{"formula": "gas-phase dissociation Y(NH2)(NEtMe)2 → Y(NH2)(NEtMe) + NEtMe", "xc": "ωB97M-V//ωB97X-D3(BJ)", "remark": "not checked against measurements", "ΔE_diss(0 K) [eV]": 3.59}
{"formula": "the gas-phase dissociation Hf(allyl)(NMe2)3 → Hf(NMe2)3 + allyl", "xc": "PBE0-D3(BJ)//ωB97X-D3(BJ)", "remark": "not checked against measurements", "ΔE_diss(0 K) [eV]": 2.86}
{"formula": "gas-phase dissociation LaPhCl2 → LaPhCl + Cl", "xc": "CCSD(T)//ωB97X-D3(BJ)", "remark": "not checked against measurements", "ΔE_diss(0 K) [eV]": 5.28}
{"formula": "gas-phase dissociation MgCp(SiH3) → Mg(SiH3) + Cp", "xc": "ωB97M-V//ωB97X-D3(BJ)", "remark": "not checked against measurements", "ΔE_diss(0 K) [eV]": 3.67}